First-principles data

Calculations on Pd9NiAg2 (P4/mmm) with PBEsol yield a net magnetization of 0.1 μB per atom.